DFT results

V(NEtMe)4 adsorbed on α-cristobalite SiO2(101) with 4.9 single silanols per nm², coverage 0.61 per nm², intact; RPBE-D3//r2SCAN+rVV10 (remark: the same calculation in r2SCAN+rVV10 missed its lab check); adsorbate binding energy Eb (more negative = stronger binding): -1.04 eV
SiCl₄ adsorbate on Si(111) with a complete Si–F termination layer, adsorbed as the whole molecule, 0.87 per square nanometre; r2SCAN+rVV10 (remark: not checked against measurements; an idealized termination); adsorbate binding energy Eb (more negative = stronger binding): -0.28 eV